Calculated properties

According to r²SCAN, an H atom (of a hydroxyl; nearest O at 0.980 and 2.00 Å; its O has Zn at 1.98 Å (which has 4 O), In at 2.23 Å (6 O)) at interstitial H (charge -1; as a hydroxyl; nearest metals Zn at 2.4 Å, Zn at 2.5 Å, In at 2.7 Å, In at 3.0 Å and Zn at 3.1 Å) in amorphous phase of In-Ga-Zn-O with 5:1:3 cation stoichiometry (remark: such values missed their lab check, which had only other elements; a learned potential made the glass; it may ionize in a larger cell; metals trap two of the electrons, and in HSE06 such forms are almost never as stable as charge +1) has a quadrupole coupling C_Q of ²H of 0.250 MHz and a field-gradient asymmetry η of 0.03. At the harmonic transition-state theory on rev-vdW-DF2 level, the adsorbed-state conversion of Hf(NH)Cl₂ into Hf(HCl)NCl on (100)-oriented HfN with hafnium/nitrogen surface termination (remark: this method missed its lab check on barriers) shows a log10 of the forward rate constant in s⁻¹ (200 °C) of -18.3, a log10 of the forward rate constant in s⁻¹ (300 °C) of -12.7, a log10 of the forward rate constant in s⁻¹ (400 °C) of -8.7 and a log10 of the backward rate constant in s⁻¹ (300 °C) of 11.2. At the B3LYP-D4/C-PCM with no outer waters level, the monocation [Ce(C₄H₅NO₄)(H₂O)₆]⁺ in water solution (tricapped trigonal prismatic, doublet, ligand bound by 1 amine N and 2 carboxyl O; ligand, in any protonation state: iminodiacetate) (remark: a structure keeps a stray imaginary mode) shows a highest harmonic wavenumber of 3846 cm-1. According to r²SCAN, an O atom (bonded to 1 In, 2 Ga and 1 Zn; 3.92 Å from the defect) at an O vacancy holding one H (charge +1; as H on metal; the missing O was bonded to 3 In and 1 Zn; nearest metals In at 2.2 Å, In at 2.5 Å, Zn at 2.5 Å, In at 2.5 Å and In at 3.0 Å) in amorphous phase of In-Ga-Zn-O with 1:3:6 cation stoichiometry (remark: not checked against measurements; a learned potential made the glass; without the cell's charged background, about 0.2 eV higher per unit of positive charge; with the core hole its sign may differ) has an initial-state O 1s binding-energy shift (relative to its element's mean in the defect-free film) of 0.99 eV and an initial-state O 1s binding-energy shift (relative to the same atom without the defect) of 0.08 eV. According to HSE06 (relaxed in HSE06), interstitial O in amorphous In-Ga-Zn oxide (In:Ga:Zn = 2:1:2) (remark: a learned potential made the glass; not checked against measurements; it may sooner change its charge at most sites; a lower hop is often missed) has a standard deviation over sites of the lowest single-hop barrier (charge 0, the O-O bond passes to another pair of O) of 0.17 eV. According to transition-state theory with Eckart tunneling on r2SCAN-D4//ωB97X-D3(BJ), the gas-phase reaction HfCpCl3 + SiCl(OSiH3)3 → HfCl4 + Si(OSiH3)3(cyclo[CHCHCHCHCH]) (second reactant: a molecular model of a chloride; surface modeled: silica) (remark: not checked against measurements) has a log10 of the rate constant in cm³ molecule⁻¹ s⁻¹ (100 °C, high-pressure limit) of -46.9, a log10 of the rate constant in cm³ molecule⁻¹ s⁻¹ (200 °C, high-pressure limit) of -40.7, a log10 of the rate constant in cm³ molecule⁻¹ s⁻¹ (300 °C, high-pressure limit) of -36.6 and a log10 of the rate constant in cm³ molecule⁻¹ s⁻¹ (400 °C, high-pressure limit) of -33.7. According to transition-state theory with Eckart tunneling on PW6B95-D3(BJ)//ωB97X-D3(BJ), the gas-phase abstraction MoHCp(CO)3 + Cl → MoCp(CO)3 + HCl (remark: not checked against measurements; in ωB97M-V at 300 °C it's limited by collisions, so only an upper bound; overstated, as the saddle lies below the reactants) has a log10 of the rate constant in cm³ molecule⁻¹ s⁻¹ (100 °C, high-pressure limit) of -9.4, a log10 of the rate constant in cm³ molecule⁻¹ s⁻¹ (200 °C, high-pressure limit) of -9.4, a log10 of the rate constant in cm³ molecule⁻¹ s⁻¹ (300 °C, high-pressure limit) of -9.3 and a log10 of the rate constant in cm³ molecule⁻¹ s⁻¹ (400 °C, high-pressure limit) of -9.3. At the ωB97M-V//ωB97X-D3(BJ) level, the metathesis reaction SiHBr₃ + SiH₄ → SiH₂Br₂ + SiH₃Br in the gas phase (remark: not checked against measurements) shows a reaction enthalpy at 298 K of 2.1 kJ/mol, a Gibbs energy of reaction at 100 °C and 1 bar of -5.5 kJ/mol, a Gibbs energy of reaction at 200 °C and 1 bar of -7.7 kJ/mol, a Gibbs energy of reaction at 300 °C and 1 bar of -10.0 kJ/mol and a Gibbs energy of reaction at 400 °C and 1 bar of -12.3 kJ/mol. According to HSE06 (relaxed in HSE06), interstitial O in amorphous In-Ga-O with an In/Ga atomic ratio of 1/1 (at a site where it rests at charge 0 as a peroxide ion, with O bonded to Ga at 1.90 Å, In at 2.18 Å, In at 2.53 Å, and O bonded to In at 2.13 Å, In at 2.43 Å, Fermi level at the conduction band minimum, against ½O2) (remark: a learned potential made the glass; not checked against measurements, and a related check on crystals missed; one site in one model; a lower form of another sort isn't counted) has a formation energy (charge -1) of 0.39 eV. According to r2SCAN+rVV10 on r2SCAN geometries, the recoil ejection of Br from the surface of Br/Ge(100) at a coverage of 1.6 nm⁻² (substrate initially bare with p(2×2) buckled dimers) (kick along the outward normal to the Br atom, which has 1 Br-Ge bond to the surface and is outermost, 1.28 nm² cell at 0 K) (remark: the same calculation in r2SCAN missed its lab check on differences between elements' cohesive energies) has a frozen-atom removal energy (to take neutral Br far away with every atom frozen) of 3.41 eV. According to r²SCAN, an O atom (bonded to 1 Ga and 3 Zn; to 1 Ga and 2 Zn without the defect; 3.43 Å from the defect) at an O vacancy (charge 0; the missing O was bonded to 4 Zn; nearest metals Zn at 1.7 Å, Zn at 1.8 Å, Zn at 2.0 Å, Zn at 3.1 Å and Zn at 3.3 Å) in amorphous Ga-Zn oxide (Ga:Zn = 1:2) (remark: not checked against measurements; a learned potential made the glass; with the core hole its sign may differ) has an initial-state O 1s binding-energy shift (relative to its element's mean in the defect-free film) of -0.41 eV and an initial-state O 1s binding-energy shift (relative to the same atom without the defect) of 0.14 eV. At the r2SCAN on r2SCAN+rVV10 geometries level, intact adsorbed EtSH on AlN(0001) with 0.75 F per top-layer Al atom (coverage 1.00 per nm²) (remark: the slab has an unscreened polarization field; a bond of the surface opens) shows a shift of the vacuum level by the adsorbate (relative to the adsorbate-free surface) of -0.01 eV. According to r²SCAN, the V_Ti–B complex in Ti₂CN in #141 (B next to 1 N and 2 C) has a vibrational energy ħω of B in the fixed host (lowest of three modes) of 73 meV, a vibrational energy ħω of B in the fixed host (middle of three modes) of 87 meV and a vibrational energy ħω of B in the fixed host (highest of three modes) of 91 meV. At the r²SCAN level, Si impurity at the coincidence-matched Ir(111)/Ta(110) (bcc) heterointerface (substituting on the most compressed Ir site, one solute atom per 0.77 nm², matched at 6:5 surface cells, rotated by 19.5°, Ta strained by 0.8% and -1.3%) (remark: not checked against measurements; an idealized interface, with no sites tried inside the Ta) shows a segregation energy from a substitutional site in bulk Ir (negative if bound) of -0.13 eV. According to r²SCAN, a Ga atom (bonded to 4 O at 1.81 to 1.90 Å) (the higher in coupling of 2 such) in gallium zinc oxide (amorphous, 2 Ga per 1 Zn) (defect-free, quenched sample 8) (remark: such values missed their lab check; a learned potential made the glass) has a quadrupole coupling C_Q of ⁷¹Ga of 13.6 MHz and a field-gradient asymmetry η of 0.75. According to DD-r2SCAN, N_O–Al_Si in alpha-quartz silicon dioxide in #154 (in its lowest form at each charge) (remark: depends on the cell's size; not checked against measurements) has a relaxation volume (charge +1, Fermi level at the valence band top) of -5.8 Å³ and a relaxation volume (charge +1, Fermi level at the conduction band bottom) of 14.9 Å³.